First-principles data

r2SCAN+SOC gives p-type carriers in NaGaGe₂O₆ clinopyroxene a Seebeck coefficient at 900 K (doping 1e+18 per cm³) of 838 μV/K, a Seebeck coefficient at 900 K (doping 1e+19 per cm³) of 640 μV/K, a Seebeck coefficient at 900 K (doping 1e+20 per cm³) of 442 μV/K and a Seebeck coefficient at 900 K (doping 1e+21 per cm³) of 248 μV/K.
r²SCAN gives Ba₃Nb₂O₂(PO₄)₄ (P-1, #2) (T/K = 300) a frequency below which heat is carried (50%) of 50 cm-1 and a frequency below which heat is carried (90%) of 370 cm-1.